DFT results

| formula | system | theory | net Bader charge of the adsorbate [e] | Δφ on adsorption [eV] | harmonic ν_max of the adsorbate [cm^-1] |
|---|---|---|---|---|---|
| atomic O adsorbed on Ru(0001) precovered with 2.0 tmm per nm² | 1.02 nm² cell, tmm: trimethylenemethane | rev-vdW-DF2 | -0.88 | 0.05 | 458 |